| formula | symmetry | theory | result |
|---|---|---|---|
| C6H16CoN10O8 | P-1 | r2SCAN+rVV10 | mean net atomic charge of Co from Bader analysis 1.46 e; mean net atomic charge of C from Bader analysis 1.25 e; mean net atomic charge of O from Bader analysis -1.26 e; mean net atomic charge of N from Bader analysis -0.64 e; mean net atomic charge of H from Bader analysis 0.47 e |
| Ca2CuF2O10Te4 | P-1, No. 2 | DFT-HSE06 | magnitude of the largest Cu magnetic moment within atomic spheres 0.74 Bohr magnetons |
| C30H24N4 | P-1, No. 2 | r2SCAN+rVV10 | computed smallest direct gap 0.45 eV |
| C11H19NO | P21, No. 4 | r2SCAN+rVV10 shifted to the HSE06 gap | direct absorption edge (α = 1 μm⁻¹) 5.55 eV; computed absorption onset energy minus bandgap 0.05 eV; direct absorption edge (α = 10 μm⁻¹) 5.85 eV; direct-transition absorption coefficient α(589 nm) 0.00 per μm; ideal solar cell efficiency for a 0.5 μm thick absorber with direct absorption only 0.0 % |